{"compound": "Ca3Rh4Sn2", "space_group": "C2/m", "method": "r²SCAN", "compression modulus [GPa]": 76}
{"compound": "hexagonal Co₃Ru", "space_group": "#187", "method": "r²SCAN", "compression modulus [GPa]": 241}
{"compound": "CuSnAsS4", "space_group": "Imma", "method": "r²SCAN", "compression modulus [GPa]": 78}
{"compound": "Mg4In3Sn2", "space_group": "P-1", "method": "r²SCAN", "compression modulus [GPa]": 47}
{"compound": "orthorhombic YBO₂Se", "space_group": "#36", "method": "r²SCAN", "compression modulus [GPa]": 57}
{"compound": "rhombohedral AuTi₅N₄", "space_group": "#166", "method": "r²SCAN", "compression modulus [GPa]": 239}
{"compound": "In2SnO5", "space_group": "Cmcm", "method": "r²SCAN", "compression modulus [GPa]": 161}
{"compound": "triclinic C₁₅H₁₃Br₂MnN₃", "space_group": "#2", "method": "r2SCAN+rVV10", "compression modulus [GPa]": 13}